DFT results

SnS, doped with 10^19.25 cm⁻³ Na, grown at 250 °C with anion share 1
functional: r2SCAN
remark: an upper limit
compensating charge density (log10 of the value in cm⁻³): 12

tetragonal ZnCuS₂(110) surface [I4̄2d, tetragonal]
functional: DFT-r2SCAN
E_vac − EF: 6.04 eV